Calculated properties

CoP3 in Im-3 / revPBE / formation enthalpy -0.48 eV atom⁻¹ [experimental value: formation enthalpy = -65 kcal/mol (298 K)]
tetragonal BaTiO3 in P4mm / PBE+D3 / formation enthalpy -3.19 eV atom⁻¹ [experimental value: formation enthalpy = -3.4405 eV/atom (298 K)]
ScAg2 in I4/mmm / revTPSS / formation enthalpy -0.31 eV atom⁻¹
Li2PbGeS4 in I-42m / HSEsol / formation enthalpy -0.91 eV atom⁻¹